First-principles data

Crystal	Symmetry	System	Method	Remark	ΔE_sub [eV]
V9Te8	P1	Mo(V) (site 1 of 9), 1 of 18 replaced	r2SCAN	-	0.52
MnPd9Au2	P4/mmm	Ag(Au), 1 of 4 replaced	WC	doubtful: it includes the strain energy of another functional's geometry	0.09
Nb6PtAg	Pm-3	Au(Pt), 1 of 4 replaced	SevenNet-0 (machine-learned potential)	-	1.17
epsilon-trinickel nitride	-	Zn(Ni), 1 of 18 replaced	LDA	doubtful: it includes the strain energy of another functional's geometry	0.37
gamma-TeO2	P212121	As substituting for O (next to 1 Te), 1 in 16	r2SCAN	-	4.13
Sr2Pt3ZnGe4	C222	Si(Ge) (site 3 of 3), 1 of 12 replaced	PBEsol	-	-0.25
B4C (tetraboron carbide)	Cm	As(C) (site 1 of 3), 1 of 12 replaced	GAM	doubtful: it includes the strain energy of another functional's geometry	4.04
ZnMoO4 (zinc molybdenum oxide)	-	Cd(Zn) in a sheet, 1 of 6 replaced	PBEsol	-	0.73
pyrite-type SiN2	-	Ge(Si), 1 of 8 replaced	PBEsol	-	2.60
YRuRh2C	Cmmm	Co(Rh), 1 of 12 replaced	HSE06	doubtful: it includes the strain energy of another functional's geometry	0.14
W2Rh9Ga	P4/mmm	In(Ga), 1 of 4 replaced	PET-OMAD-S (machine-learned potential)	-	0.63
Ba2Pt3Ga	Pmm2	Ge(Ga), 1 of 4 replaced	r2SCAN	-	0.01
SrCu3O4	Pm-3n	In substituting for Cu, 1 in 12	PBEsol	-	-1.23
MnIrPtGa	I-4m2	Co substituting for Ir, 1 in 8	PET-OMat-S (machine-learned potential)	-	0.34
Pd3Ag7	P-1	Cd substituting for Ag (site 3 of 4), 1 in 21	HSE06	doubtful: it includes the strain energy of another functional's geometry	-0.72
NbRh	Pmma	In(Nb) (site 1 of 2), 1 of 12 replaced	r2SCAN	-	0.33